Relaxed structures from a DFT study of interstitial Ag in Ga3AlP4 (P-43m)

They can include metastable forms and reference structures, such as a clean host or a free molecule. Learned potentials proposed many of the starting structures, and made any amorphous part.

A periodic cell (AgAl6Ga18P24, charge +1), relaxed in r2SCAN:
49
Lattice="-5.4595 -5.4595 5.4595 -5.4595 5.4595 5.4595 -5.4595 0 -10.9189" pbc="T T T"
P -9.549 -1.363 -6.809
P -6.857 1.342 -6.824
Ga -8.193 -2.739 -5.47
Ga -8.215 2.714 -5.477
Al -5.556 -0.103 -5.359
P -9.559 -4.111 -4.133
P -9.554 1.363 -4.096
P -6.873 -1.428 -4.024
P -4.093 1.343 -4.048
Ga -11.016 -2.636 -2.822
Ga -8.191 0.026 -2.721
Ga -2.708 -0.028 -2.713
Ga -10.933 2.711 -2.74
Ga -5.449 2.717 -2.701
Ag -9.534 -4.113 -1.353
P -9.548 -1.323 -1.353
P -12.289 1.361 -1.363
P -6.818 1.361 -1.353
P -9.557 4.043 -1.351
P -4.084 -1.366 -1.345
Al -10.912 0.029 0.003
Al -5.432 0.019 0.001
Ga -8.171 2.712 0.027
Ga -8.078 -2.633 0.116
P -12.226 -1.433 1.305
P -6.763 -1.304 1.438
P -9.548 1.363 1.382
P -4.081 1.371 1.369
P -6.814 4.08 1.378
Ga -13.542 -0.118 2.634
Ga -2.739 -0.025 2.714
Ga -5.453 2.719 2.731
Ga -5.44 -2.741 2.766
Ga -8.198 0.02 2.765
Ga -10.886 2.721 2.759
P -6.823 -4.099 4.099
P -9.553 -1.369 4.099
P -12.23 1.346 4.113
P -6.823 1.38 4.1
P -4.102 4.09 4.095
Ga -8.198 -2.744 5.444
Al -5.453 0.02 5.444
Al -10.9 -0.024 5.494
Ga -8.19 2.72 5.471
Al -5.481 5.434 5.455
P -6.88 -1.307 6.778
P -9.56 1.373 6.839
P -6.829 4.079 6.827
Ga -8.217 0.016 8.209

A periodic cell (AgAl12Ga36P48, charge -1), relaxed in r2SCAN:
97
Lattice="5.4595 10.9189 5.4595 5.4595 5.4595 -10.9189 -5.4595 10.9189 -5.4595" pbc="T T T"
P 1.361 17.737 -15.008
Ga 2.719 10.912 -13.629
Ga -0.013 13.638 -13.604
Ga 2.705 16.393 -13.601
P 1.354 15.009 -12.26
P 4.041 23.202 -12.283
P 4.074 17.714 -12.247
Al 5.456 5.456 -10.911
Ga 2.731 13.632 -10.916
Al -0.003 16.377 -10.906
Al 5.465 16.353 -10.906
Ga 2.745 19.112 -10.894
P 4.103 9.511 -9.59
P 1.361 12.267 -9.561
P -1.366 15.002 -9.556
P 4.126 20.475 -9.553
P 4.091 14.997 -9.548
P 1.367 17.738 -9.55
P 6.819 17.721 -9.542
P 6.83 23.229 -9.494
Ga 5.452 8.169 -8.183
Ga 2.74 10.867 -8.239
Ga 8.177 10.904 -8.189
Ga 0.009 13.64 -8.188
Ga 5.477 13.631 -8.201
Ga 2.734 16.372 -8.18
Ga 0.003 19.097 -8.185
Ga 5.46 19.092 -8.192
Ga 2.761 21.799 -8.193
P 4.122 12.193 -6.906
P 6.87 15.009 -6.875
P 4.084 6.806 -6.822
P 6.829 9.524 -6.828
P 1.372 9.55 -6.841
P -1.356 12.273 -6.827
P 1.383 14.989 -6.824
P 4.1 17.737 -6.818
P 1.374 20.471 -6.84
P 6.819 20.453 -6.818
P 4.077 23.19 -6.807
Ga 2.723 8.181 -5.463
Al 0.027 10.921 -5.465
Al 5.473 10.888 -5.466
Ga -2.727 13.634 -5.463
Ga 2.789 13.556 -5.544
Ga 8.16 13.634 -5.457
Al -0.003 16.355 -5.464
Al 5.511 16.358 -5.521
Ga 2.73 19.111 -5.468
Ga 8.182 19.07 -5.472
Al 5.456 21.825 -5.461
Ga -2.666 8.28 -5.333
P 4.355 14.769 -4.341
P 1.304 17.801 -4.17
P 1.362 6.813 -4.095
P 4.095 9.541 -4.097
P 6.866 12.217 -4.092
P 1.39 12.273 -4.117
P -1.366 14.989 -4.089
P 9.552 14.995 -4.092
P 6.81 17.732 -4.099
P 4.089 20.476 -4.093
P -1.317 9.637 -4.012
Ag 2.51 15.733 -3.321
Ga 2.732 5.453 -2.737
Ga 0.016 8.181 -2.715
Ga 2.74 10.914 -2.731
Ga -0.029 13.575 -2.727
Ga 5.515 13.58 -2.742
Ga 8.181 16.363 -2.739
Ga -0.056 19.138 -2.719
Ga 5.452 19.105 -2.727
Ga 2.72 21.842 -2.726
Ga 1.79 17.421 -1.678
P 1.37 4.085 -1.374
P -1.355 6.815 -1.362
P 4.096 6.803 -1.374
P 1.382 9.545 -1.36
P 4.106 12.282 -1.37
P 6.808 15.012 -1.37
P 1.287 14.877 -1.312
P 4.138 17.818 -1.292
P 1.374 20.493 -1.342
Al 0.006 5.441 -0.008
Ga 2.746 8.174 -0.005
Al 5.476 10.915 -0.024
Ga 2.722 13.611 0.009
Ga 8.175 13.651 -0.004
Al 0.025 16.417 -0.014
Al 5.437 16.374 0.004
P 1.372 6.809 1.343
P 4.097 9.577 1.325
P 6.817 12.284 1.358
P 4.075 15.006 1.368
Ga 2.753 10.905 2.698
Ga 5.456 13.644 2.725
P 4.1 12.268 4.083

A periodic cell (AgAl6Ga18P24, charge +1), relaxed in HSE06:
49
Lattice="-5.4595 -5.4595 5.4595 -5.4595 5.4595 5.4595 -5.4595 0 -10.9189" pbc="T T T"
P -6.835 1.352 -6.821
Ga -8.202 -2.631 -5.453
Al -5.465 0.015 -5.444
Ga -8.198 2.662 -5.447
P -6.817 -1.339 -4.073
P -9.569 1.351 -4.079
P -4.088 1.358 -4.091
P -9.646 -4.009 -4.02
Ga -10.87 2.809 -2.789
Ga -5.461 -2.712 -2.717
Ga -8.187 0.011 -2.714
Ga -2.735 -0.004 -2.725
Ga -10.995 -2.643 -2.643
Ga -5.393 2.663 -2.644
P -4.103 -1.351 -1.362
P -12.222 1.435 -1.419
P -6.813 -4.062 -1.338
P -9.541 -1.349 -1.343
P -6.832 1.356 -1.335
P -9.563 4.103 -1.338
Ga -8.191 -2.719 0.025
Ag -13.659 0.017 0.044
Al -10.853 0.022 0.023
Al -5.466 -0.01 0.011
Al -0.082 0.026 -0.003
Ga -8.194 2.733 0.007
P -12.209 -1.423 1.442
P -6.833 -1.352 1.376
P -1.394 -1.353 1.358
P -9.546 1.391 1.395
P -4.099 1.361 1.355
P -6.842 4.106 1.357
Ga -5.479 -2.712 2.735
Ga -8.203 -0.006 2.739
Ga -2.748 0.008 2.726
Ga -5.536 2.668 2.67
Ga -13.647 0.023 2.826
P -4.172 4.048 4.037
P -6.849 -4.071 4.083
P -9.554 -1.35 4.125
P -4.122 -1.335 4.088
P -6.853 1.36 4.104
Ga -8.198 -2.724 5.469
Al -10.93 0.008 5.471
Al -5.478 0.015 5.459
Ga -8.209 2.74 5.451
P -6.836 -1.352 6.818
P -9.586 1.399 6.815
Ga -8.212 0.027 8.115

A periodic cell (AgAl6Ga18P24, net moment 1 μB), relaxed in HSE06:
49
Lattice="-5.4595 -5.4595 5.4595 -5.4595 5.4595 5.4595 -5.4595 0 -10.9189" pbc="T T T"
P -6.83 1.354 -6.823
Ga -8.201 -2.624 -5.452
Al -5.465 0.015 -5.449
Ga -8.197 2.673 -5.45
P -6.818 -1.331 -4.071
P -9.568 1.354 -4.079
P -4.08 1.35 -4.086
P -9.644 -3.995 -4.014
Ga -10.866 2.833 -2.796
Ga -5.46 -2.714 -2.716
Ga -8.197 0.007 -2.712
Ga -2.724 -0.004 -2.723
Ga -10.997 -2.618 -2.639
Ga -5.392 2.64 -2.637
P -4.1 -1.356 -1.362
P -12.219 1.453 -1.426
P -6.811 -4.061 -1.336
P -9.547 -1.341 -1.328
P -6.836 1.347 -1.328
P -9.558 4.118 -1.344
Ga -8.191 -2.724 0.027
Ag -13.659 0.014 0.033
Al -10.88 0.024 0.022
Al -5.467 -0.012 0.009
Al -0.056 0.028 -0.002
Ga -8.199 2.729 0.004
P -1.388 -1.342 1.347
P -4.1 1.35 1.349
P -12.204 -1.433 1.449
P -6.835 -1.355 1.378
P -9.556 1.391 1.392
P -6.839 4.091 1.354
Ga -5.48 -2.714 2.735
Ga -8.212 -0.003 2.739
Ga -2.74 0.006 2.727
Ga -5.538 2.644 2.662
Ga -13.642 0.025 2.808
P -4.182 4.036 4.031
P -6.842 -4.07 4.088
P -9.556 -1.365 4.125
P -4.124 -1.328 4.088
P -6.859 1.352 4.105
Ga -8.198 -2.73 5.472
Al -10.93 0.005 5.47
Al -5.475 0.015 5.468
Ga -8.206 2.736 5.451
P -6.843 -1.34 6.824
P -9.589 1.399 6.814
Ga -8.216 0.029 8.131

A periodic cell (AgAl6Ga18P24, charge -1), relaxed in HSE06 with forces of up to 0.10 eV/Å left:
49
Lattice="-5.4595 -5.4595 5.4595 -5.4595 5.4595 5.4595 -5.4595 0 -10.9189" pbc="T T T"
Ga -8.142 0.028 -8.195
P -6.791 1.363 -6.787
P -9.505 4.051 -6.824
Ga -9.19 -3.825 -6.569
Al -10.866 0.019 -5.461
Al -5.38 0.068 -5.41
Ga -8.173 2.695 -5.435
Ag -8.129 -2.272 -5.001
P -12.186 -1.461 -4.18
P -12.245 4.082 -4.064
P -9.555 -4.144 -3.984
P -9.525 1.371 -4.048
P -6.542 -1.085 -3.799
Ga -13.518 -0.133 -2.815
Ga -10.88 -2.75 -2.686
Ga -2.738 0.021 -2.706
Ga -10.892 2.728 -2.687
Ga -5.392 -2.695 -2.629
Ga -8.141 0.09 -2.617
P -12.222 1.31 -1.387
P -6.802 -4.082 -1.336
P -4.023 -1.353 -1.275
P -9.536 -1.329 -1.333
P -6.797 1.47 -1.273
P -9.534 4.09 -1.295
Ga -8.147 -2.668 -0.005
Al -16.352 -0.008 0.01
Al -10.911 0.008 0.038
Al -5.417 0.052 0.003
Ga -8.162 2.788 0.095
P -6.827 -1.273 1.33
P -9.482 -4.012 1.375
P -12.28 -1.363 1.384
P -9.552 1.399 1.402
P -4.05 1.389 1.366
P -6.781 4.129 1.44
Ga -10.897 -2.702 2.743
Ga -5.515 -2.687 2.664
Ga -8.184 0.038 2.75
Ga -13.633 -0.021 2.785
Ga -5.426 2.698 2.763
P -4.109 -1.289 4.025
P -6.824 -4.095 4.083
P -9.544 -1.33 4.106
P -6.815 1.374 4.134
Ga -8.184 -2.742 5.414
Al -10.909 0.014 5.482
Ga -8.15 2.723 5.524
P -9.518 1.336 6.84

A periodic cell (AgAl6Ga18P24, charge +3), relaxed in HSE06:
49
Lattice="-5.4595 -5.4595 5.4595 -5.4595 5.4595 5.4595 -5.4595 0 -10.9189" pbc="T T T"
P -6.806 -1.344 -9.551
P -6.805 1.384 -6.851
Ga -8.322 -2.569 -5.597
Al -5.45 0.06 -5.461
Ga -8.191 2.702 -5.495
P -9.551 -4.071 -4.12
P -6.808 -1.291 -4.114
P -9.56 1.386 -4.115
Ga -10.929 -2.729 -2.761
Ga -8.171 0.05 -2.76
Ga -2.668 0.035 -2.748
Ga -10.908 2.73 -2.745
Ga -5.427 2.7 -2.725
Ga -5.302 -2.565 -2.626
P -9.474 -1.403 -1.458
P -12.304 1.391 -1.373
P -6.82 1.382 -1.374
P -3.993 -1.248 -1.288
P -9.609 4.055 -1.297
Al -10.815 -0.139 -0.101
Ga -8.172 -2.731 -0.016
Al -5.463 0.047 0.012
Ga -8.151 2.73 0.001
P -12.26 -1.412 1.344
P -6.815 -1.341 1.332
Ag -12.268 1.412 1.347
P -4.084 1.403 1.349
P -9.516 -4.075 1.359
P -9.54 1.389 1.364
P -6.807 4.115 1.353
Ga -5.476 -2.725 2.69
Ga -8.181 -0.037 2.731
Ga -2.7 0.044 2.686
Ga -5.447 2.726 2.714
Ga -13.725 -0.165 2.797
P -4.171 -1.245 3.993
P -6.781 -4.059 4.106
P -9.54 -1.368 4.081
P -12.234 1.393 4.081
P -6.842 1.398 4.059
P -4.093 4.089 4.087
Ga -8.18 -2.731 5.446
Al -5.494 0.042 5.45
Al -5.446 5.433 5.432
Al -10.872 -0.031 5.452
Ga -8.147 2.732 5.474
P -6.814 -1.342 6.808
P -9.543 1.394 6.813
Ga -8.216 -0.045 8.171

A periodic cell (AgAl6Ga18P24, charge +2, net moment 1 μB), relaxed in HSE06:
49
Lattice="-5.4595 -5.4595 5.4595 -5.4595 5.4595 5.4595 -5.4595 0 -10.9189" pbc="T T T"
P -6.807 -1.344 -9.555
P -6.81 1.383 -6.848
Ga -8.314 -2.583 -5.592
Al -5.453 0.056 -5.464
Ga -8.19 2.718 -5.491
P -9.564 -4.081 -4.117
P -6.808 -1.303 -4.113
P -9.553 1.383 -4.113
Ga -10.933 -2.724 -2.762
Ga -8.17 0.048 -2.756
Ga -2.672 0.04 -2.752
Ga -10.912 2.733 -2.752
Ga -5.31 -2.581 -2.629
P -9.476 -1.41 -1.454
P -12.292 1.378 -1.384
P -6.813 1.382 -1.376
P -3.997 -1.262 -1.298
P -9.609 4.046 -1.298
Al -10.81 -0.119 -0.105
Ga -8.169 -2.726 -0.008
Al -5.459 0.045 0.009
Ga -8.148 2.732 0.004
P -12.262 -1.4 1.345
P -6.813 -1.343 1.336
Ag -12.27 1.406 1.349
P -4.085 1.399 1.348
P -9.524 -4.078 1.356
P -9.528 1.375 1.359
P -6.805 4.112 1.354
Ga -10.887 -2.743 2.731
Ga -5.474 -2.726 2.688
Ga -8.174 -0.021 2.732
Ga -2.705 0.045 2.686
Ga -5.446 2.735 2.716
Ga -13.736 -0.14 2.805
P -4.165 -1.259 3.999
P -6.79 -4.065 4.098
P -9.539 -1.362 4.08
P -12.246 1.38 4.093
P -6.829 1.391 4.067
Ga -8.18 -2.722 5.443
Al -10.878 -0.02 5.452
Al -5.486 0.043 5.454
Ga -8.147 2.732 5.473
P -6.817 -1.346 6.805
P -9.542 1.386 6.811
Ga -8.209 -0.029 8.17
P -9.55 -1.365 9.545
Al -10.909 -0.014 10.89

A periodic cell (AgAl6Ga18P24, charge +1), relaxed in DD-RSH-CAM:
49
Lattice="-5.4595 -5.4595 5.4595 -5.4595 5.4595 5.4595 -5.4595 0 -10.9189" pbc="T T T"
P -6.832 1.348 -6.818
Ga -8.202 -2.632 -5.453
Al -5.465 0.015 -5.443
Ga -8.198 2.662 -5.448
P -6.815 -1.337 -4.076
P -9.572 1.347 -4.082
P -4.09 1.355 -4.094
P -9.653 -4.01 -4.019
Ga -10.869 2.812 -2.792
Ga -5.461 -2.712 -2.717
Ga -8.186 0.011 -2.714
Ga -2.735 -0.004 -2.726
Ga -10.995 -2.64 -2.641
Ga -5.392 2.661 -2.641
P -4.106 -1.348 -1.359
P -12.215 1.435 -1.419
P -6.81 -4.065 -1.335
P -9.541 -1.345 -1.34
P -6.83 1.352 -1.33
P -9.566 4.106 -1.334
Ga -8.19 -2.72 0.025
Ag -13.659 0.016 0.043
Al -10.852 0.023 0.024
Al -5.466 -0.011 0.011
Al -0.083 0.027 -0.003
Ga -8.194 2.734 0.008
P -12.203 -1.422 1.442
P -6.83 -1.35 1.374
P -1.394 -1.35 1.355
P -9.548 1.389 1.393
P -4.101 1.357 1.35
P -6.839 4.109 1.355
Ga -5.479 -2.712 2.735
Ga -8.202 -0.006 2.739
Ga -2.749 0.008 2.726
Ga -5.537 2.665 2.667
Ga -13.647 0.023 2.826
P -4.179 4.048 4.038
P -6.848 -4.073 4.085
P -9.557 -1.346 4.127
P -4.125 -1.333 4.091
P -6.85 1.357 4.108
Ga -8.199 -2.723 5.468
Al -10.93 0.008 5.471
Al -5.477 0.015 5.459
Ga -8.21 2.739 5.45
P -6.833 -1.349 6.815
P -9.589 1.396 6.812
Ga -8.212 0.027 8.116

A periodic cell (AgAl6Ga18P24, net moment 1 μB), relaxed in DD-RSH-CAM:
49
Lattice="-5.4595 -5.4595 5.4595 -5.4595 5.4595 5.4595 -5.4595 0 -10.9189" pbc="T T T"
P -6.827 1.351 -6.82
Ga -8.201 -2.624 -5.453
Ga -8.196 2.674 -5.45
Al -5.467 0.013 -5.448
P -6.814 -1.331 -4.073
P -4.084 1.348 -4.091
P -9.571 1.351 -4.082
P -9.65 -3.995 -4.015
Ga -10.864 2.837 -2.799
Ga -5.459 -2.715 -2.715
Ga -8.197 0.006 -2.714
Ga -2.726 -0.001 -2.723
Ga -10.999 -2.615 -2.637
Ga -5.39 2.638 -2.634
P -4.103 -1.352 -1.36
P -12.212 1.453 -1.425
P -6.809 -4.065 -1.334
P -9.546 -1.339 -1.325
P -6.835 1.345 -1.326
P -9.56 4.119 -1.337
Ga -8.188 -2.725 0.029
Ag -13.659 0.015 0.033
Al -10.876 0.023 0.021
Al -5.467 -0.01 0.009
Al -0.06 0.027 -0.001
Ga -8.197 2.728 0.007
P -1.39 -1.341 1.344
P -4.101 1.347 1.347
P -12.198 -1.432 1.448
P -6.831 -1.351 1.375
P -9.558 1.388 1.39
P -6.836 4.098 1.352
Ga -5.481 -2.715 2.734
Ga -8.21 -0.001 2.738
Ga -2.74 0.005 2.729
Ga -5.541 2.643 2.659
Ga -13.643 0.024 2.809
P -4.189 4.037 4.033
P -6.841 -4.073 4.09
P -9.559 -1.358 4.126
P -4.127 -1.328 4.09
P -6.855 1.349 4.11
Ga -8.209 2.734 5.45
Ga -8.2 -2.73 5.47
Al -10.93 0.008 5.47
Al -5.474 0.014 5.468
P -6.84 -1.339 6.817
P -9.591 1.396 6.813
Ga -8.214 0.027 8.13

A periodic cell (AgAl6Ga18P24, charge -1), relaxed in DD-RSH-CAM with forces of up to 0.12 eV/Å left:
49
Lattice="-5.4595 -5.4595 5.4595 -5.4595 5.4595 5.4595 -5.4595 0 -10.9189" pbc="T T T"
Ga -8.143 0.027 -8.192
P -6.788 1.362 -6.786
P -9.505 4.06 -6.821
Ga -9.192 -3.823 -6.566
Al -10.866 0.022 -5.466
Al -5.374 0.074 -5.412
Ga -8.175 2.693 -5.437
Al -10.903 5.442 -5.446
Ag -8.122 -2.266 -4.992
P -12.18 -1.461 -4.189
P -9.53 1.368 -4.05
P -12.248 4.076 -4.061
P -9.561 -4.154 -3.995
P -6.528 -1.072 -3.797
Ga -13.51 -0.134 -2.816
Ga -10.879 -2.752 -2.691
Ga -2.739 0.019 -2.704
Ga -10.894 2.725 -2.682
Ga -5.391 -2.697 -2.629
Ga -8.14 0.093 -2.617
P -12.225 1.31 -1.375
P -6.8 -4.087 -1.335
P -4.025 -1.352 -1.27
P -9.54 -1.327 -1.336
P -6.795 1.471 -1.269
P -9.536 4.095 -1.294
Ga -8.146 -2.665 -0.01
Al -10.911 0.005 0.038
Al -5.416 0.055 0.002
Ga -8.163 2.792 0.097
P -6.826 -1.266 1.324
P -9.478 -4.01 1.373
P -12.279 -1.363 1.379
P -9.556 1.396 1.397
P -4.052 1.387 1.365
P -6.777 4.132 1.441
Ga -10.897 -2.701 2.742
Ga -5.52 -2.685 2.66
Ga -8.186 0.039 2.749
Ga -13.632 -0.022 2.781
Ga -5.423 2.698 2.767
P -4.114 -1.292 4.027
P -6.817 -4.099 4.085
P -9.547 -1.328 4.109
P -6.815 1.372 4.136
Ga -8.185 -2.745 5.411
Al -10.909 0.014 5.483
Ga -8.154 2.717 5.527
P -9.522 1.329 6.845

A periodic cell (AgAl6Ga18P24, charge +3), relaxed in DD-RSH-CAM:
49
Lattice="-5.4595 -5.4595 5.4595 -5.4595 5.4595 5.4595 -5.4595 0 -10.9189" pbc="T T T"
P -6.802 -1.339 -9.556
P -6.803 1.382 -6.847
Ga -8.322 -2.573 -5.602
Al -5.452 0.058 -5.459
Ga -8.189 2.703 -5.493
P -9.553 -4.075 -4.124
P -6.805 -1.296 -4.117
P -9.563 1.383 -4.118
Ga -10.929 -2.733 -2.764
Ga -8.169 0.048 -2.762
Ga -2.668 0.036 -2.749
Ga -10.911 2.727 -2.746
Ga -5.429 2.701 -2.726
Ga -5.3 -2.569 -2.622
P -9.475 -1.403 -1.458
P -12.3 1.386 -1.375
P -6.817 1.38 -1.371
P -3.993 -1.242 -1.282
P -9.615 4.054 -1.291
Al -10.814 -0.135 -0.104
Ga -8.171 -2.734 -0.016
Al -5.463 0.048 0.013
Ga -8.15 2.728 0.003
P -12.258 -1.404 1.342
P -6.814 -1.337 1.33
Ag -12.268 1.411 1.347
P -4.087 1.402 1.347
P -9.52 -4.077 1.357
P -9.54 1.384 1.36
P -6.802 4.119 1.351
Ga -5.476 -2.727 2.687
Ga -8.18 -0.035 2.731
Ga -2.699 0.044 2.686
Ga -5.447 2.727 2.717
Ga -13.728 -0.161 2.803
P -4.177 -1.239 3.992
P -6.778 -4.061 4.108
P -9.544 -1.363 4.084
P -12.232 1.389 4.086
P -6.839 1.395 4.064
Ga -8.18 -2.731 5.444
Al -5.445 5.436 5.433
Al -10.875 -0.028 5.451
Al -5.494 0.043 5.45
Ga -8.147 2.731 5.475
P -6.813 -1.339 6.804
P -9.547 1.39 6.808
Ga -8.215 -0.042 8.17
P -9.553 -1.365 9.55

A periodic cell (AgAl6Ga18P24, charge +2, net moment 1 μB), relaxed in DD-RSH-CAM:
49
Lattice="-5.4595 -5.4595 5.4595 -5.4595 5.4595 5.4595 -5.4595 0 -10.9189" pbc="T T T"
P -6.803 -1.339 -9.56
P -6.807 1.381 -6.845
Ga -8.314 -2.585 -5.597
Al -5.455 0.054 -5.461
Ga -8.189 2.718 -5.49
P -9.564 -4.085 -4.12
P -6.806 -1.307 -4.116
P -9.556 1.381 -4.116
Ga -10.933 -2.727 -2.764
Ga -8.168 0.046 -2.758
Ga -2.672 0.041 -2.752
Ga -10.915 2.731 -2.754
Ga -5.308 -2.583 -2.625
P -9.477 -1.41 -1.454
P -12.288 1.373 -1.384
P -6.811 1.379 -1.373
P -3.996 -1.255 -1.292
P -9.616 4.045 -1.291
Al -10.809 -0.117 -0.108
Ga -8.167 -2.729 -0.008
Al -5.46 0.046 0.01
Ga -8.147 2.73 0.006
P -12.26 -1.393 1.343
P -6.812 -1.339 1.334
Ag -12.27 1.405 1.349
P -4.088 1.398 1.346
P -9.528 -4.08 1.353
P -9.531 1.372 1.356
P -6.8 4.115 1.352
Ga -10.889 -2.743 2.73
Ga -5.474 -2.727 2.686
Ga -8.174 -0.02 2.732
Ga -2.704 0.045 2.686
Ga -5.446 2.735 2.719
Ga -13.739 -0.14 2.81
P -4.172 -1.253 3.999
P -6.787 -4.067 4.101
P -9.543 -1.358 4.083
P -12.244 1.376 4.096
P -6.827 1.389 4.071
Ga -8.18 -2.722 5.442
Al -10.88 -0.018 5.452
Al -5.487 0.043 5.455
Ga -8.147 2.732 5.474
P -6.815 -1.343 6.801
P -9.545 1.382 6.807
Ga -8.208 -0.027 8.169
P -9.551 -1.36 9.548
Al -10.908 -0.012 10.891

A periodic cell (AgAl6Ga18P24, net moment 1 μB), relaxed in HSE06 with forces of up to 0.13 eV/Å left:
49
Lattice="-5.4595 -5.4595 5.4595 -5.4595 5.4595 5.4595 -5.4595 0 -10.9189" pbc="T T T"
P -6.746 1.438 -6.884
Ga -8.185 -2.808 -5.447
Ag -8.184 -0.021 -5.448
Al -5.406 0.005 -5.429
Ga -8.182 2.82 -5.442
Al -10.915 5.453 -5.448
P -9.548 -4.128 -4.074
P -4.084 1.365 -4.055
P -6.733 -1.45 -4.003
P -9.626 1.441 -4.018
Ga -10.855 -2.645 -2.794
Ga -13.645 -0.018 -2.72
Ga -8.17 0.007 -2.654
Ga -2.729 -0.026 -2.717
Ga -5.446 2.724 -2.707
Ga -10.978 2.816 -2.636
P -12.272 1.333 -1.355
P -9.533 -1.365 -1.344
P -4.083 -1.381 -1.333
P -6.791 1.367 -1.331
P -9.535 4.094 -1.314
Ga -8.185 -2.751 0.018
Al -10.903 -0.012 0.011
Al -5.451 -0.016 0.023
Ga -8.17 2.708 0.031
P -6.823 -1.389 1.367
P -12.257 -1.347 1.397
P -9.523 1.327 1.372
P -4.117 1.385 1.373
P -6.814 4.08 1.376
Ga -5.518 -2.847 2.657
Ga -8.17 -0.021 2.742
Ga -2.741 -0.002 2.666
Ga -5.473 2.722 2.747
Ga -13.645 -0.02 2.757
Ga -10.838 2.615 2.824
P -4.175 -1.448 4.029
P -6.84 -4.128 4.108
P -9.542 -1.376 4.103
P -12.291 1.327 4.136
P -6.825 1.364 4.098
P -4.11 4.102 4.092
Ga -8.196 -2.75 5.453
Al -10.913 -0.029 5.466
Al -5.502 -0.002 5.465
Ga -8.183 2.71 5.47
P -6.847 -1.363 6.808
P -9.533 1.321 6.804
P -6.822 4.093 6.823

A periodic cell (AgAl6Ga18P24, net moment 1 μB), relaxed in DD-RSH-CAM with forces of up to 0.11 eV/Å left:
49
Lattice="-5.4595 -5.4595 5.4595 -5.4595 5.4595 5.4595 -5.4595 0 -10.9189" pbc="T T T"
P -6.739 1.435 -6.881
Ga -8.184 -2.808 -5.446
Ag -8.183 -0.02 -5.447
Al -5.402 0.003 -5.429
Ga -8.181 2.82 -5.442
Al -10.916 5.452 -5.448
P -9.552 -4.131 -4.078
P -4.085 1.361 -4.058
P -6.727 -1.448 -4.004
P -9.63 1.44 -4.018
Ga -10.854 -2.644 -2.795
Ga -13.646 -0.018 -2.72
Ga -8.17 0.006 -2.652
Ga -2.728 -0.027 -2.718
Ga -5.444 2.723 -2.708
Ga -10.98 2.818 -2.633
P -12.27 1.328 -1.352
P -9.539 -1.363 -1.339
P -4.086 -1.375 -1.33
P -6.788 1.366 -1.329
P -9.535 4.097 -1.313
Ga -8.186 -2.752 0.017
Al -10.906 -0.013 0.011
Al -5.452 -0.014 0.022
Ga -8.17 2.707 0.031
P -6.82 -1.384 1.362
P -12.255 -1.345 1.394
P -9.529 1.324 1.367
P -4.121 1.38 1.368
P -6.81 4.084 1.371
Ga -5.521 -2.847 2.655
Ga -8.172 -0.02 2.74
Ga -2.74 -0.002 2.665
Ga -5.473 2.722 2.746
Ga -13.644 -0.018 2.755
Ga -10.836 2.614 2.827
P -4.18 -1.447 4.031
P -6.837 -4.131 4.112
P -9.545 -1.372 4.106
P -12.288 1.325 4.14
P -6.824 1.358 4.1
P -4.114 4.105 4.097
Ga -8.196 -2.75 5.453
Al -10.911 -0.028 5.466
Al -5.503 -0.002 5.466
Ga -8.183 2.711 5.467
P -6.843 -1.36 6.806
P -9.535 1.319 6.801
P -6.819 4.094 6.819
